## ScGa₂F₉ [No. 164]
r²SCAN results
remark: doubtful: two programs disagree under PBEsol
cell volume per atom: 14.4 Å^3/atom

## Co₂BiO₆ [No. 162]
PET-OMat-S (machine-learned potential) results
cell volume per atom: 10.9 Å^3/atom

## Nb₃Mo₁₃ [No. 221]
PBEsol results
cell volume per atom: 15.7 Å^3/atom

## FeRh₄ZnSn₂ [No. 123]
r²SCAN results
cell volume per atom: 15.0 Å^3/atom